DFT results

ordered In₀.₆₂₅Ga₀.₁₂₅Al₀.₂₅Sb [Imm2] | PET-MAD-S 1.6 (machine-learned potential) | Voigt–Reuss–Hill shear modulus 22.03 GPa | Hill Young's modulus E_H 56.79 GPa | Γ-point frequency of the computational cell's topmost phonon branch 298.9 1/cm | alloy formation enthalpy from the Amm2 parent compounds Ga₃AlSb₄ and In₃AlSb₄ 5.092 meV atom⁻¹ | ν (Hill average) 0.289 | empirical Vickers hardness estimate 3.327 GPa